DFT results

formula & system & method & remark & harmonic wavenumber [cm-1] \\
\hline
bare amorphous InGaZnO$_4$ & band of the Ga-O stretch of O bonded to Al and Ga (mixed with the Al-O stretch of O bonded to Al and Ga; one mode per cell) at the reacting site after the step AlMe2* → AlMe* + Me* (earlier: AlMe3 monomer dissociates at its bond to Me), in-plane cell area of 1.2 nm² & rev-vdW-DF2 & such values missed their lab check in r2SCAN+rVV10; one small patch, and a learned potential made the glass; the product may have lower forms & 510 \\
p(2×2) asymmetric-dimer phase of bare Si(100) & gain peak (mostly the N-C stretch of CH3 bonded to N; the lower in wavenumber of 2 such) in the infrared difference spectrum (after less before, reacting groups only, field normal to the surface, 20 cm-1 line width) of the step Hf(NEtMe)4 → Hf(NEtMe)3* + NEtMe*, in-plane cell area of 1.2 nm² & r2SCAN+rVV10 & the product may have lower forms & 992 \\